4H-SiC (P63mc), Bi on C's site, 4H polytype, hexagonal (h) C site, charge +1 | hybrid DFT (HSE06) (remark: from a small supercell, whose images affect the defect strongly) | Bi–Si interatomic distance (3 closest Si neighbours): 2.32 Å | radial force constant kr between Bi and each of its 3 nearest Si neighbours: 19.3 eV/Å² | Bi–Si distance (4th nearest Si atom): 2.34 Å | k_stretch(Bi–Si) for the 4th nearest Si: 17.6 eV/Å²